Relaxed structures from a DFT study of an O vacancy near the interface of amorphous Al2O3 on monolayer WSe2

They can include metastable forms and reference structures, such as a clean host or a free molecule. Learned potentials proposed many of the starting structures, and made any amorphous part.

A periodic cell (Al64H8O99Se32W16), relaxed in r2SCAN+rVV10:
219
Lattice="13.1978 0 0 0 11.4296 0 0 0 19.3007" pbc="T T T"
Se 4.103 1.025 1.543
Se 7.423 1.028 1.542
Se 4.107 6.702 1.526
Se 7.423 6.71 1.534
Se 2.446 9.591 1.531
Se 5.757 9.591 1.504
Se 9.072 9.594 1.536
Se 0.823 1.014 1.592
Se 10.717 1.022 1.593
Se 2.453 3.869 1.566
Se 5.762 3.864 1.553
Se 9.059 3.884 1.594
Se 12.352 3.907 1.631
Se 0.803 6.729 1.574
Se 10.715 6.747 1.593
Se 12.359 9.603 1.562
W 2.475 0.058 3.222
W 5.761 0.064 3.191
W 9.052 0.06 3.222
W 12.369 0.064 3.249
W 4.109 2.923 3.227
W 7.409 2.919 3.232
W 2.469 5.772 3.224
W 5.764 5.775 3.21
W 9.059 5.787 3.243
W 0.813 8.642 3.22
W 4.11 8.621 3.168
W 7.402 8.63 3.176
W 10.712 8.649 3.233
W 0.824 2.925 3.258
W 10.7 2.926 3.264
W 12.358 5.802 3.269
Se 5.74 9.577 4.827
Se 0.834 1.01 4.904
Se 4.127 1.009 4.885
Se 7.395 1.003 4.885
Se 10.697 1.004 4.908
Se 2.475 3.878 4.917
Se 5.758 3.878 4.892
Se 9.041 3.877 4.919
Se 12.361 3.881 4.931
Se 0.83 6.742 4.898
Se 4.121 6.737 4.868
Se 7.396 6.75 4.878
Se 10.699 6.757 4.919
Se 2.491 9.566 4.861
Se 9.027 9.573 4.857
Se 12.366 9.59 4.904
H 1.679 7.737 7.149
H 1.822 11.201 7.185
H 9.584 6.328 7.506
H 7.566 8.752 7.468
O 12.45 0.576 7.713
O 7.058 9.56 7.658
O 9.821 10.288 7.76
O 9.523 5.444 7.879
O 1.602 10.553 7.867
O 1.459 2.314 8.034
Al 10.722 0.421 8.064
O 1.537 7.618 8.099
O 9.175 1.151 8.152
O 7.031 6.289 8.154
O 4.448 7.636 8.235
O 11.688 3.208 8.338
Al 8.141 10.971 8.322
O 6.939 3.438 8.35
O 12.153 5.975 8.395
O 12.25 8.942 8.379
O 6.77 0.681 8.453
O 4.274 2.077 8.476
Al 13.019 2.172 8.5
Al 5.169 3.638 8.605
Al 5.393 6.128 8.599
Al 5.561 9.03 8.596
Al 13.104 10.549 8.633
Al 7.971 4.942 8.74
Al 13.018 7.367 8.723
O 4.425 10.405 8.716
Al 10.955 4.729 8.784
Al 5.138 0.601 9.045
Al 8.081 2.232 8.979
Al 10.642 9.407 9.048
Al 2.634 2.114 9.237
Al 2.959 7.287 9.181
O 9.254 3.631 9.383
Al 2.58 10.311 9.401
O 11.419 10.992 9.657
O 2.442 5.746 9.846
O 9.722 8.162 9.76
O 6.495 8.41 9.94
O 2.76 0.508 10.084
O 0.82 10.054 10.081
O 8.376 10.482 10.053
O 13.132 1.671 10.262
O 3.041 8.723 10.266
O 4.918 3.788 10.428
O 5.086 6.269 10.479
O 0.251 7.36 10.485
O 7.606 4.953 10.608
O 10.583 5.445 10.597
O 7.893 1.724 10.662
O 2.354 3.129 10.692
O 5.131 0.821 10.81
Al 8.185 8.814 10.801
Al 0.999 5.814 10.988
Al 11.962 0.627 11.149
Al 9.211 4.27 11.088
Al 3.386 4.647 11.075
Al 10.529 7.222 11.209
O 13.153 4.393 11.276
Al 8.652 0.164 11.44
Al 6.014 4.843 11.417
Al 5.756 7.701 11.434
Al 0.021 9.092 11.364
Al 6.427 1.647 11.622
Al 0.773 2.703 11.605
O 11.468 8.751 11.617
Al 3.499 0.674 11.741
O 10.277 0.837 11.668
O 8.866 7.399 11.8
Al 3.049 8.812 12.043
O 10.405 3.389 12.084
Al 11.617 4.704 12.163
O 6.821 8.93 12.189
O 2.194 5.676 12.263
O 12.594 10.719 12.283
O 9.127 9.984 12.425
O 6.491 3.233 12.513
O 3.629 10.435 12.508
O 7.198 0.37 12.597
O 1.771 0.9 12.634
O 6.381 6.299 12.625
O 4.337 7.779 12.594
O 1.346 8.743 12.578
O 12.5 1.773 12.671
O 11.468 6.439 12.66
O 4.394 4.699 12.823
O 4.115 1.878 12.933
Al 10.865 9.941 13.012
O 8.71 5.028 13.099
Al 8.066 6.646 13.102
Al 10.557 1.885 13.2
O 1.636 3.341 13.186
Al 0.228 0.429 13.537
Al 7.742 9.5 13.531
O 8.683 2.187 13.721
Al 4.947 6.502 13.744
Al 5.107 3.143 13.827
Al 7.833 3.71 13.775
O 12.098 4.249 13.835
Al 2.601 4.897 13.841
O 10.758 0.012 14.046
Al 2.582 1.899 13.986
Al 7.577 0.911 14.254
Al 11.692 7.028 14.29
Al 1.111 8.926 14.316
Al 3.851 10.438 14.276
O 8.004 7.891 14.359
O 10.899 8.665 14.375
Al 0.34 3.514 14.455
O 6.429 4.26 14.754
O 3.531 6.139 14.765
O 0.396 10.485 14.756
O 7.873 10.697 14.796
O 6.104 1.736 14.879
O 0.796 1.81 14.94
O 3.557 3.322 14.92
O 0.121 7.597 14.943
O 2.772 9.115 14.913
O 5.344 9.983 14.929
O 3.176 0.484 15.018
O 10.909 2.271 14.989
O 1.281 4.916 15.063
Al 11.092 4.032 15.332
O 5.799 6.956 15.378
O 11.011 5.92 15.503
Al 10.539 0.586 15.71
O 9.323 4.142 15.917
Al 7.499 7.607 16.08
Al 10.473 8.926 16.135
O 8.755 1.15 16.195
O 12.703 3.589 16.277
Al 4.361 6.449 16.285
Al 6.548 4.66 16.469
O 12.114 0.454 16.568
O 9.346 7.683 16.602
Al 5.604 10.088 16.624
Al 0.089 10.522 16.589
O 9.822 10.46 16.586
Al 8.101 10.79 16.559
Al 5.989 1.705 16.654
Al 0.119 1.793 16.697
Al 3.567 3.519 16.716
Al 9.564 5.896 16.689
Al 2.932 8.98 16.73
Al 3.081 0.527 16.788
Al 0.797 4.802 16.754
O 7.681 5.938 16.827
Al 0.083 7.767 16.78
Al 8.836 2.748 16.913
O 12.056 9.037 16.897
O 7.091 9.158 16.895
O 4.801 4.82 16.952
O 4.251 1.898 17.143
O 1.238 9.12 17.064
O 6.513 0.116 17.153
O 1.361 0.479 17.173
O 7.049 3.067 17.179
O 3.9 10.41 17.212
O 3.732 7.617 17.323
O 1.99 3.676 17.378
O 0.268 6.246 17.509
O 10.067 2.699 18.153
O 10.358 5.343 18.165
H 11.598 2.25 18.336
H 11.242 5.705 18.304
O 12.608 2.117 18.417
H 10.259 3.655 18.35
H 12.932 2.868 18.939

A periodic cell (Al64H8O99Se32W16, charge +1, net moment 1 μB), relaxed in r2SCAN+rVV10:
219
Lattice="13.1978 0 0 0 11.4296 0 0 0 19.3007" pbc="T T T"
Se 5.618 9.387 1.54
Se 0.685 0.806 1.615
Se 3.967 0.818 1.572
Se 7.283 0.825 1.578
Se 10.579 0.828 1.614
Se 2.314 3.665 1.587
Se 5.624 3.66 1.583
Se 8.919 3.681 1.619
Se 0.659 6.524 1.595
Se 3.968 6.5 1.551
Se 7.282 6.511 1.564
Se 10.574 6.546 1.623
Se 2.309 9.384 1.56
Se 8.932 9.394 1.569
Se 12.219 9.399 1.587
Se 12.204 3.711 1.663
W 2.326 5.57 3.246
W 5.621 5.573 3.237
W 0.67 8.432 3.245
W 3.97 8.411 3.2
W 7.264 8.428 3.209
W 2.337 11.283 3.248
W 5.622 11.29 3.227
W 0.684 2.723 3.279
W 3.969 2.718 3.252
W 7.27 2.719 3.265
W 10.56 2.728 3.292
W 8.918 5.584 3.271
W 12.219 5.601 3.297
W 10.573 8.448 3.26
W 8.917 11.29 3.254
W 12.231 11.292 3.272
Se 0.699 0.811 4.92
Se 3.985 0.808 4.914
Se 7.26 0.803 4.917
Se 10.565 0.807 4.934
Se 2.334 3.678 4.936
Se 5.613 3.677 4.922
Se 0.689 6.532 4.927
Se 3.976 6.526 4.897
Se 7.255 6.545 4.905
Se 10.56 6.556 4.944
Se 2.347 9.357 4.886
Se 5.597 9.37 4.861
Se 8.893 9.371 4.889
Se 12.23 9.388 4.927
Se 8.904 3.679 4.95
Se 12.226 3.679 4.957
H 1.562 8.136 7.145
H 1.78 11.225 7.151
H 7.485 8.839 7.354
H 9.545 6.249 7.474
O 12.426 0.622 7.706
O 6.993 9.615 7.668
O 9.784 10.308 7.747
O 1.564 10.582 7.841
Al 10.699 0.451 8.038
O 1.435 2.361 8.006
O 9.481 5.42 7.954
O 1.453 7.686 7.996
O 6.899 6.063 8.106
O 4.368 7.659 8.123
O 9.158 1.166 8.197
O 12.23 8.985 8.344
O 4.273 2.127 8.444
O 11.65 3.228 8.39
O 6.947 3.402 8.386
O 12.105 6.007 8.405
Al 8.124 10.983 8.352
O 6.757 0.683 8.486
Al 13.002 2.211 8.497
Al 5.414 9.14 8.468
Al 5.218 3.641 8.593
O 4.338 10.502 8.645
Al 13.074 10.593 8.62
Al 12.973 7.405 8.69
Al 10.942 4.751 8.842
Al 7.96 4.88 8.808
Al 5.115 0.654 9.027
Al 5.59 6.622 8.979
Al 2.869 7.355 9.044
Al 10.635 9.442 9.015
Al 8.08 2.217 9.062
Al 2.627 2.185 9.197
Al 2.531 10.383 9.384
O 9.212 3.626 9.512
O 11.411 11.018 9.645
O 2.392 5.816 9.728
O 6.173 8.215 9.772
O 9.804 8.206 9.843
O 2.746 0.58 10.053
O 0.802 10.104 10.065
O 8.393 10.475 10.074
O 3.013 8.757 10.192
O 13.159 1.704 10.256
O 4.942 3.882 10.347
O 0.222 7.4 10.455
O 2.395 3.223 10.637
O 7.579 5.041 10.649
O 10.599 5.457 10.639
O 4.919 6.256 10.605
O 7.866 1.669 10.721
O 5.13 0.82 10.787
Al 1.006 5.858 10.941
Al 3.44 4.809 10.952
Al 8.501 8.933 11.046
Al 11.989 0.66 11.143
Al 9.185 4.34 11.207
Al 10.652 7.224 11.25
O 13.191 4.42 11.252
Al 0.031 9.147 11.37
Al 8.675 0.193 11.461
Al 6.031 4.767 11.534
Al 5.741 7.734 11.459
Al 0.837 2.751 11.569
Al 3.507 0.714 11.703
O 10.304 0.87 11.676
Al 6.394 1.611 11.684
O 11.503 8.789 11.692
O 9.021 7.431 11.906
Al 3.055 8.827 11.972
O 6.885 8.97 12.017
O 10.422 3.435 12.149
Al 11.673 4.709 12.164
O 2.265 5.729 12.178
O 12.639 10.77 12.271
O 9.127 10.031 12.44
O 3.647 10.452 12.427
O 6.47 3.209 12.476
O 1.824 0.945 12.605
O 6.403 6.372 12.618
O 4.364 7.868 12.627
O 1.374 8.763 12.552
O 7.176 0.306 12.667
O 12.546 1.812 12.678
O 11.606 6.449 12.654
O 4.472 4.749 12.846
O 4.192 1.88 12.907
O 1.713 3.378 13.145
O 8.733 5.11 13.116
Al 8.072 6.737 13.125
Al 10.87 9.965 13.051
Al 10.608 1.902 13.204
Al 0.29 0.46 13.51
Al 7.388 9.688 13.571
O 8.723 2.223 13.715
Al 4.967 6.528 13.744
Al 5.218 3.153 13.832
O 12.18 4.269 13.828
Al 2.66 4.923 13.772
Al 2.67 1.924 13.958
O 10.804 0.04 14.066
Al 8.189 3.842 14.155
Al 3.935 10.429 14.178
Al 7.631 0.982 14.28
Al 11.758 7.055 14.282
O 7.873 8.03 14.319
Al 1.183 8.946 14.297
Al 0.424 3.526 14.421
O 10.945 8.678 14.384
O 3.543 6.167 14.74
O 5.551 9.994 14.669
O 0.477 10.513 14.727
O 6.547 4.274 14.778
O 7.971 10.783 14.829
O 0.908 1.842 14.924
O 6.148 1.767 14.909
O 3.635 3.315 14.903
O 0.183 7.622 14.931
O 2.874 9.121 14.863
O 3.288 0.47 14.952
O 10.957 2.305 14.985
O 1.357 4.927 15.032
Al 11.189 4.045 15.317
O 5.795 6.969 15.407
O 11.015 5.915 15.454
Al 10.623 0.636 15.734
O 9.259 4.115 15.748
Al 7.515 7.655 16.045
Al 10.533 8.981 16.126
O 8.835 1.202 16.246
O 12.76 3.613 16.256
Al 4.346 6.435 16.281
Al 5.723 10.141 16.443
Al 6.562 4.703 16.49
O 9.373 7.741 16.526
O 12.222 0.514 16.552
Al 9.592 5.978 16.63
O 9.912 10.513 16.626
Al 0.169 10.56 16.559
Al 8.197 10.854 16.581
Al 3.176 0.512 16.719
Al 6.04 1.749 16.679
Al 0.266 1.838 16.695
Al 3.594 3.5 16.691
Al 0.851 4.821 16.718
Al 2.998 8.967 16.684
O 7.736 5.972 16.782
Al 0.152 7.801 16.768
O 4.812 4.815 16.944
O 12.124 9.07 16.88
O 7.139 9.199 16.851
Al 8.876 2.788 16.954
O 1.312 9.154 17.014
O 4.036 10.381 17.033
O 6.569 0.146 17.106
O 1.473 0.478 17.138
O 4.298 1.894 17.138
O 7.096 3.115 17.218
O 1.995 3.62 17.323
O 3.679 7.568 17.326
O 0.306 6.261 17.469
O 10.178 2.792 18.097
O 10.378 5.373 18.072
H 11.272 5.712 18.211
H 11.766 2.308 18.345
H 10.348 3.744 18.323
O 12.761 2.15 18.413
H 13.118 2.857 18.972

A periodic cell (Al64H8O99Se32W16, charge +2), relaxed in r2SCAN+rVV10:
219
Lattice="13.1978 0 0 0 11.4296 0 0 0 19.3007" pbc="T T T"
Se 0.52 0.789 1.617
Se 3.798 0.802 1.579
Se 7.105 0.814 1.589
Se 10.407 0.821 1.641
Se 5.456 3.648 1.59
Se 2.14 3.653 1.588
Se 8.748 3.675 1.617
Se 0.483 6.517 1.596
Se 3.795 6.496 1.554
Se 7.107 6.503 1.565
Se 10.399 6.545 1.635
Se 2.141 9.372 1.573
Se 5.443 9.38 1.555
Se 8.756 9.384 1.572
Se 12.048 9.384 1.587
Se 12.03 3.707 1.66
W 2.15 5.562 3.244
W 5.448 5.565 3.239
W 3.799 8.401 3.217
W 7.09 8.416 3.216
W 5.447 11.281 3.244
W 0.504 2.712 3.278
W 3.797 2.703 3.255
W 7.105 2.711 3.275
W 10.391 2.75 3.298
W 8.741 5.578 3.274
W 12.05 5.593 3.302
W 0.498 8.42 3.252
W 10.399 8.447 3.269
W 2.169 11.273 3.259
W 8.723 11.267 3.263
W 12.084 11.266 3.273
Se 0.535 0.805 4.923
Se 3.81 0.802 4.925
Se 7.081 0.797 4.93
Se 10.402 0.794 4.896
Se 2.159 3.668 4.931
Se 5.44 3.667 4.924
Se 0.521 6.521 4.934
Se 3.8 6.509 4.898
Se 7.079 6.536 4.907
Se 10.389 6.551 4.943
Se 2.172 9.349 4.899
Se 8.711 9.35 4.9
Se 5.431 9.356 4.883
Se 12.061 9.37 4.936
Se 8.732 3.686 4.958
Se 12.062 3.682 4.964
H 1.492 8.222 7.1
H 1.62 0.045 7.284
Al 10.522 0.415 7.359
H 9.592 6.35 7.417
H 7.477 8.92 7.433
O 12.23 0.642 7.716
O 9.671 10.297 7.7
O 6.906 9.589 7.842
O 1.43 10.709 7.849
O 1.401 2.244 7.996
O 9.508 5.577 7.982
O 6.749 5.908 8.018
O 1.383 7.813 7.974
O 9.116 1.149 8.061
O 4.277 7.437 8.107
O 7.434 3.302 8.189
O 11.737 3.378 8.297
O 12.127 6.111 8.316
O 12.158 9.091 8.274
O 4.282 1.99 8.376
Al 5.31 8.93 8.448
Al 7.998 11.077 8.43
O 6.463 0.703 8.49
Al 12.938 2.209 8.48
O 4.192 10.254 8.549
Al 5.967 2.497 8.62
Al 8.001 4.946 8.718
Al 12.895 7.54 8.668
Al 12.961 10.674 8.693
Al 11.018 4.871 8.836
Al 5.485 6.409 8.973
Al 2.744 7.341 9.001
Al 10.6 9.599 9.034
Al 4.783 0.379 9.134
Al 2.663 2.194 9.126
Al 8.686 2.412 9.129
Al 2.42 10.305 9.334
O 9.534 3.824 9.566
O 2.26 5.858 9.756
O 5.937 7.958 9.831
O 11.497 10.938 9.829
O 9.914 8.304 9.914
O 2.898 0.514 9.962
O 0.792 10.111 10.078
O 8.451 10.52 10.084
O 13.17 1.715 10.238
O 2.939 8.692 10.173
O 5.752 3.017 10.3
O 4.834 5.453 10.281
O 0.1 7.472 10.452
O 8.04 1.679 10.568
O 2.502 3.23 10.581
O 7.657 5.029 10.55
O 10.733 5.596 10.679
O 5.192 0.494 10.841
Al 3.282 4.854 11.008
Al 0.904 5.954 10.976
Al 8.678 9.005 11.112
Al 12.014 0.664 11.167
O 0.027 4.429 11.247
Al 9.307 4.547 11.241
Al 6.083 4.505 11.293
Al 10.789 7.305 11.317
Al 6.422 1.686 11.403
Al 0.021 9.226 11.422
Al 8.757 0.255 11.472
Al 0.846 2.748 11.563
Al 5.867 7.878 11.559
Al 3.57 0.616 11.716
O 10.357 0.961 11.726
O 9.114 7.461 11.94
Al 3.033 8.758 11.946
O 11.546 8.84 11.854
O 6.998 9.087 11.981
O 10.46 3.519 12.171
Al 11.748 4.744 12.217
O 2.207 5.774 12.206
O 12.714 10.824 12.316
O 3.644 10.36 12.434
O 7.24 0.436 12.533
O 6.652 3.207 12.549
O 6.448 6.416 12.469
O 4.369 7.74 12.475
O 9.208 10.103 12.486
O 1.882 0.935 12.562
O 1.372 8.738 12.561
O 12.626 1.869 12.681
O 4.497 4.646 12.66
O 11.746 6.483 12.707
O 4.243 1.872 12.832
O 1.742 3.38 13.115
O 8.725 5.125 13.055
Al 8.102 6.76 13.105
Al 10.666 1.977 13.249
Al 10.939 10 13.157
Al 0.336 0.489 13.543
Al 5.052 6.414 13.647
Al 7.465 9.713 13.603
O 8.793 2.25 13.787
Al 5.215 3.124 13.786
Al 7.939 3.772 13.802
Al 2.642 4.907 13.77
Al 2.714 1.916 13.914
O 12.223 4.284 13.862
O 10.916 0.088 14.108
Al 7.607 1.025 14.149
Al 3.984 10.398 14.17
Al 11.854 7.087 14.342
O 7.926 8.059 14.29
Al 1.238 8.959 14.312
Al 0.447 3.506 14.437
O 11.022 8.698 14.455
O 3.638 6.093 14.646
O 5.637 10.008 14.596
O 6.497 4.349 14.709
O 3.663 3.307 14.847
O 2.944 9.087 14.847
O 0.554 10.527 14.753
O 8.019 10.892 14.794
O 3.354 0.465 14.907
O 0.976 1.832 14.912
O 6.181 1.813 14.864
O 11.033 2.336 15.016
O 1.395 4.919 15.035
O 0.277 7.638 14.98
O 5.851 6.981 15.294
Al 11.229 4.085 15.368
O 11.144 5.966 15.52
Al 10.707 0.669 15.782
O 9.433 4.209 15.912
Al 7.593 7.666 16.032
Al 4.426 6.431 16.193
Al 10.61 8.959 16.193
O 12.832 3.612 16.267
O 8.991 1.223 16.391
Al 6.631 4.711 16.44
Al 5.812 10.169 16.385
O 9.421 7.728 16.528
O 12.309 0.534 16.597
Al 6.119 1.782 16.645
Al 3.653 3.501 16.649
O 9.979 10.5 16.602
Al 0.247 10.573 16.588
Al 8.289 10.933 16.559
Al 3.255 0.519 16.682
Al 0.358 1.862 16.73
Al 0.913 4.819 16.73
Al 9.659 5.956 16.663
Al 3.078 8.96 16.672
O 7.757 6 16.771
Al 0.247 7.81 16.813
O 7.215 9.229 16.793
O 4.868 4.815 16.885
O 12.207 9.068 16.943
Al 8.996 2.847 16.993
O 1.404 9.175 17.037
O 4.123 10.381 16.971
O 6.634 0.178 17.055
O 1.565 0.496 17.142
O 4.371 1.905 17.09
O 7.173 3.14 17.161
O 2.053 3.583 17.292
O 3.754 7.538 17.261
O 0.441 6.269 17.506
O 10.256 2.868 18.209
O 10.446 5.48 18.164
H 11.33 5.844 18.292
O 12.838 2.211 18.439
H 11.839 2.394 18.375
H 10.426 3.827 18.401
H 0.026 2.919 18.973

A periodic cell (Al64H8O99Se32W16, charge +2), relaxed in r2SCAN+rVV10:
219
Lattice="13.1978 0 0 0 11.4296 0 0 0 19.3007" pbc="T T T"
Se 0.566 0.763 1.637
Se 3.853 0.774 1.591
Se 7.169 0.785 1.603
Se 10.465 0.789 1.637
Se 2.195 3.626 1.608
Se 5.51 3.622 1.61
Se 8.806 3.639 1.64
Se 0.539 6.481 1.623
Se 3.853 6.459 1.577
Se 7.166 6.47 1.597
Se 2.194 9.338 1.583
Se 5.505 9.345 1.569
Se 8.819 9.354 1.601
Se 12.102 9.356 1.612
Se 12.087 3.672 1.69
Se 10.46 6.503 1.659
W 3.853 8.369 3.227
W 7.149 8.387 3.24
W 0.568 2.682 3.301
W 3.849 2.675 3.27
W 7.156 2.677 3.292
W 10.446 2.688 3.317
W 2.209 5.531 3.27
W 5.502 5.533 3.267
W 8.802 5.54 3.299
W 12.107 5.559 3.333
W 0.554 8.39 3.27
W 10.462 8.405 3.291
W 2.223 11.239 3.267
W 12.115 11.249 3.296
W 5.508 11.251 3.252
W 8.802 11.256 3.281
Se 0.586 0.769 4.937
Se 3.867 0.768 4.933
Se 7.143 0.765 4.944
Se 5.49 3.631 4.941
Se 3.856 6.485 4.925
Se 7.138 6.505 4.937
Se 2.229 9.317 4.909
Se 5.476 9.331 4.886
Se 8.786 9.334 4.908
Se 10.454 0.771 4.96
Se 2.219 3.637 4.955
Se 8.789 3.635 4.976
Se 12.114 3.633 4.984
Se 0.58 6.497 4.961
Se 10.443 6.512 4.975
Se 12.118 9.348 4.952
H 7.464 9.1 6.954
H 1.79 11.272 7.076
H 1.87 8.02 7.231
H 9.283 6.041 7.284
O 7.027 9.668 7.605
O 12.386 0.787 7.75
O 9.797 10.347 7.73
O 1.559 10.692 7.813
O 6 5.339 7.938
O 1.355 2.557 8.039
O 9.256 5.44 8.041
Al 10.686 0.479 8.065
O 1.66 7.745 8.136
O 12.073 6.281 8.22
O 4.496 7.651 8.151
O 9.176 1.204 8.336
O 6.95 3.199 8.326
O 12.318 9.104 8.278
O 4.265 2.241 8.369
Al 5.473 9.131 8.401
Al 8.14 10.979 8.37
O 6.758 0.649 8.547
Al 12.922 2.386 8.548
O 11.578 3.455 8.504
Al 5.301 3.718 8.471
Al 13.111 7.548 8.633
O 4.377 10.503 8.598
Al 13.101 10.729 8.621
Al 7.732 4.76 8.787
Al 10.996 5.056 8.761
Al 10.702 9.455 8.946
Al 5.081 0.699 8.977
Al 2.6 2.231 9.138
Al 5.734 6.58 9.129
Al 7.986 2.115 9.197
Al 3.114 7.286 9.26
Al 2.56 10.382 9.312
O 11.426 11.037 9.644
O 2.309 5.751 9.724
O 6.367 8.219 9.702
O 8.8 3.698 9.818
O 9.892 8.25 9.836
O 2.762 0.609 9.947
O 0.83 10.16 10.048
O 4.805 4.134 10.132
O 8.415 10.472 10.077
O 7.004 5.608 10.232
O 3.069 8.845 10.223
O 13.117 1.766 10.264
O 0.173 7.461 10.437
O 10.641 5.543 10.542
O 4.582 6.616 10.533
O 5.083 0.905 10.739
O 2.399 3.13 10.677
O 7.786 1.558 10.827
Al 0.978 5.944 10.938
Al 3.275 4.729 10.975
Al 8.521 8.927 10.995
Al 11.975 0.696 11.138
O 0.045 4.453 11.25
Al 10.708 7.285 11.241
Al 9.413 4.413 11.254
Al 5.678 7.87 11.387
Al 0.037 9.225 11.36
Al 8.696 0.168 11.493
Al 5.819 4.886 11.463
Al 3.454 0.808 11.631
Al 0.841 2.732 11.619
O 10.301 0.934 11.676
Al 6.322 1.506 11.788
O 11.534 8.826 11.753
O 9.041 7.425 11.864
Al 3.032 8.977 11.971
O 6.91 8.982 11.99
O 10.564 3.521 12.205
O 2.204 5.843 12.194
Al 11.835 4.742 12.264
O 12.654 10.832 12.261
O 6.47 3.275 12.378
O 9.15 10.031 12.433
O 3.607 10.592 12.418
O 1.369 8.838 12.546
O 1.805 1.055 12.56
O 4.311 4.554 12.595
O 6.238 6.435 12.599
O 12.554 1.857 12.694
O 8.523 5.056 12.747
O 11.598 6.468 12.662
O 4.409 8.147 12.665
O 7.167 0.239 12.77
O 4.257 1.845 12.898
Al 7.979 6.76 13.003
Al 10.884 9.998 13.074
Al 10.651 1.948 13.221
O 1.754 3.45 13.165
Al 0.295 0.514 13.513
Al 7.397 9.766 13.53
O 8.737 2.252 13.613
Al 7.806 3.723 13.625
Al 2.73 5.018 13.714
Al 5.131 3.216 13.763
O 12.303 4.345 13.903
Al 5.086 7.066 13.898
Al 2.688 1.959 13.965
O 10.816 0.095 14.063
Al 3.969 10.495 14.151
Al 11.79 7.128 14.289
O 7.81 7.992 14.264
Al 1.208 9.007 14.297
Al 7.769 0.983 14.375
O 10.966 8.742 14.411
Al 0.543 3.621 14.507
O 6.489 4.383 14.639
O 3.77 6.177 14.619
O 5.59 10.036 14.631
O 0.511 10.579 14.719
O 6.244 1.853 14.837
O 2.918 9.155 14.831
O 8.057 10.735 14.846
O 0.973 1.898 14.933
O 3.679 3.325 14.891
O 0.219 7.68 14.923
O 3.315 0.507 14.953
O 10.987 2.365 14.993
O 1.52 5.013 15.091
Al 11.241 4.113 15.359
O 11.103 6.005 15.474
O 5.755 7.282 15.562
Al 10.681 0.689 15.737
O 9.42 4.241 15.835
O 8.832 1.252 16.104
Al 7.58 7.722 16.054
Al 10.569 9.036 16.162
O 12.86 3.675 16.275
Al 4.36 6.431 16.285
Al 6.64 4.706 16.382
Al 5.778 10.161 16.412
O 12.281 0.578 16.54
O 9.405 7.781 16.516
Al 6.092 1.795 16.612
Al 9.632 5.981 16.613
Al 0.212 10.616 16.561
Al 8.242 10.864 16.596
Al 3.229 0.521 16.725
Al 0.336 1.895 16.718
Al 3.653 3.516 16.681
O 7.74 6.021 16.686
Al 3.021 8.966 16.658
O 9.969 10.592 16.672
Al 8.951 2.853 16.844
Al 0.947 4.894 16.77
Al 0.191 7.849 16.769
O 4.89 4.829 16.88
O 12.166 9.125 16.891
O 7.211 9.263 16.876
O 6.607 0.192 17.043
O 1.345 9.22 16.978
O 4.088 10.364 17.009
O 1.528 0.521 17.149
O 4.359 1.909 17.109
O 7.16 3.152 17.118
O 2.071 3.653 17.35
O 3.487 7.467 17.274
O 0.368 6.327 17.495
O 10.184 2.738 18.073
O 10.365 5.404 18.103
H 11.797 2.306 18.343
H 10.353 3.682 18.328
O 12.796 2.188 18.422
H 11.191 5.823 18.366
H 13.119 2.904 18.99
